Calculated properties

r2SCAN with spin-orbit coupling run on tetragonal Ga4Au3La [P4/mmm] finished: signed inversion gap at the r2SCAN level (positive if normal, negative if inverted) = -0.01 eV